Calculated properties

Formula & System & Functional & Remark & ⟨abs(C_Q)⟩ of ²H over 5 sites bonded to 1 In and 1 Zn [MHz] \\
\hline
amorphous In-Zn oxide (In:Zn = 2:1) & H on metal at an O vacancy holding one H (charge +1) & r²SCAN & such values missed their lab check, which had only other elements; a learned potential made the glass; some sites aren't minima in HSE06; some sites include a lasting rearrangement of the glass & 0.059 \\